DFT results

* TaOsIr (P6_3/mmc): r2SCAN V/N 15 Å³/atom
* La3Fe2O10 (C2/m): PBE magnetic moment per atom 0.0 Bohr magnetons per atom
* DyMg5 (P2_1/m): PBE shear elastic modulus 15 GPa, modulus of elasticity in tension 41 GPa
* Li2VBr4 (Cmmm): r2SCAN+U+rVV10 magnetic moment per atom 0.0 Bohr magnetons per atom